First-principles data

formula	space group	case	method	remark	substitution energy [eV]
YScSi2O7	C2	Si-site Ga, 1 out of 6	r2SCAN	-	5.9
In3Al5P8	Cm	Ge substituting for P (site 8 of 8), 1 in 16	PBEsol	-	1.9
InGaSbAs	R3m	In-site Pb, 1 out of 7	SCAN	doubtful: it includes the strain energy of another functional's geometry	1.0
In6As5Sb	P3m1	S substituting for As (site 1 of 5), 1 in 15	PBEsol	-	-0.2
Cu3Se2	Cm	Cu-site Li (7-fold site), 1 out of 18	PBEsol	-	-1.4
Zr4CdSnC2	P-6m2	Sn-site Pb, 1 out of 4	PET-OMat-S (machine-learned potential)	-	0.5
InAlS3	R3c	In-site Cd, 1 out of 6	PBEsol	doubtful: it includes the strain energy of another functional's geometry	1.3
AlGaAs2	Cm	Hg substituting for Ga (site 3 of 3), 1 in 9	PBEsol	doubtful	1.4
Si4CGe3	Pm	C-site B (site 2 of 2), 1 out of 4	LDA	-	-1.0
WMoTe4	-	Mo-site Sb in a sheet, 1 out of 6	r2SCAN+rVV10	doubtful: it includes the strain energy of another functional's geometry	2.7
Pt2S3Te	P3m1	S-site As (site 2 of 3), 1 out of 12	PBE+D3(BJ)	-	0.3
SiGe7	P3m1	Si-site As, 1 out of 4	PBEsol	-	0.3
wurtzite ZnS	P63mc	Al substituting for Zn, 1 in 18	MACE-MPA-0 (machine-learned potential)	-	-0.6
RbZn4As3	P4/mmm	Cs substituting for Rb, 1 in 4	r2SCAN	-	-0.1
hexagonal NiTe	-	Ni-site Cu, +0.5% (0001) epitaxial strain, dopant fraction 1/16	r2SCAN	-	0.3
Sc3In2N5	C2/m	In-site Cd, 1 out of 6	PBEsol	doubtful: it includes the strain energy of another functional's geometry	1.5
MgMnTe2	P-4m2	Mg-site In, 1 out of 8	PBE	-	1.5
Cd8Zn3HgS2Se10	P1	Sb substituting for Se (site 4 of 10), 1 in 10	PBE	-	1.9
Ga4Al3As7	Cm	Al-site Ge (site 2 of 3), 1 out of 6	PET-MAD-S 1.6 (machine-learned potential)	-	1.4
GaIn3O6	R3	Ga-site Ge, 1 out of 4	PBEsol	-	1.0
A7 Sb	-	Ge at a substitutional site, 1 out of 32	r2SCAN	-	0.3
Sc3BIn	R-3m	B-site N, 1 out of 7	PBEsol	-	-4.3
Ga5AlN3P3	P3m1	O substituting for N (next to 4 Ga), 1 in 12	SevenNet-l3i5 (machine-learned potential)	-	-1.9
Al4P2AsSb	R3m	Se substituting for Sb, 1 in 4	PBEsol	doubtful: it includes the strain energy of another functional's geometry	-0.9